amorphous SiO2 surface with 4.1 OH groups per nm², band of the bend of OH bonded to Si (mixed with the Si-O stretch of OH bonded to Si; motion of the slab's own bonds; one mode per cell) at the reacting site after the step O-H* + SiHCl3 → O-SiHCl2* + HCl, 1.5 nm² per periodic cell by r2SCAN+rVV10 (remark: not checked against measurements; one small patch, and a learned potential made the glass; the product may have lower forms) -> infrared band strength per cell for out-of-plane polarisation 85 km/mol
p(2×2) asymmetric-dimer phase of bare Si(100), band of the Si-Cl stretch of Cl bonded to Si (one mode per cell) at the reacting site after the step MoO2Cl2 → MoO2Cl* + Cl*, 1.2 nm² per periodic cell by rev-vdW-DF2 (remark: not checked against measurements; the product may have lower forms) -> infrared band strength per cell for out-of-plane polarisation 11 km/mol